tetragonal AgAuZnSiS<sub>4</sub> (space group I-4) by DFT-PBEsol => E<sub>f</sub> -0.4 eV atom⁻¹